First-principles data

DFT-PBEsol gives a selenium-for-iron substitution (SeFe) in alpha-BiFeO<sub>3</sub> (substitution level 1/8) a substitution energy of 3.19 eV.
r²SCAN+SOC predicts that As substituting for Sb (8-fold site) in NaInSb [P1] (1 in 12) (remark: doubtful: it includes the strain energy of another functional's geometry) has a substitution energy of -0.20 eV.
DFT-r2SCAN gives an arsenic-for-germanium substitution (AsGe) (site 2 of 7) in Sn<sub>2</sub>Si<sub>5</sub>Ge<sub>7</sub> [P1] (substitution level 1/14) (remark: doubtful) a substitution energy of 0.41 eV.
rVV10 gives an arsenic-for-sulfur substitution (AsS) (site 4 of 7) in Hf<sub>3</sub>ZrS<sub>7</sub>Te [P3m1] (substitution level 1/28) a substitution energy of 2.77 eV.
DFT-r2SCAN predicts that an arsenic-for-oxygen substitution (AsO) (site 1 of 3) in alpha-LaB<sub>3</sub>O<sub>6</sub> (substitution level 1/36) has a substitution energy of 7.91 eV.
MS0 predicts that a mercury-for-zinc substitution (HgZn) (next to 4 Ir and 6 Zn) in LaIr<sub>4</sub>Zn<sub>8</sub> [C2/m] (substitution level 1/16) (remark: doubtful: it includes the strain energy of another functional's geometry) has a substitution energy of 0.87 eV.
vdW-DF3-opt1 gives a chlorine-for-tellurium substitution (ClTe) (next to 2 Hg and 2 Zn) in Hg<sub>2</sub>Zn<sub>2</sub>SeTe<sub>3</sub> [P-4m2] (substitution level 1/12) (remark: doubtful: it includes the strain energy of another functional's geometry) a substitution energy of -0.26 eV.
r²SCAN+SOC predicts that a calcium-for-strontium substitution (CaSr) in SrNi<sub>2</sub>Si<sub>2</sub>N [I4/mmm] (substitution level 1/5) (remark: doubtful: it includes the strain energy of another functional's geometry) has a substitution energy of -0.07 eV.